First-principles data

r²SCAN+rVV10 predicts that silver bismuth sulphide in Fd3̄m, No. 227 has a density of 7.20 g/cm3, a signed distance to the hull of all other phases (positive above) of 5 meV per atom and an energy of cohesion of 3.28 eV/atom. When AgBiS2 (phase not stated) is measured, the density is 7.02 g/cm³ (300 K, X-ray density). DFT-r2SCAN predicts that CaTi4Sn3O12 in Pmmn has a density of 4.70 g/cm3 and an energy of cohesion of 5.93 eV/atom.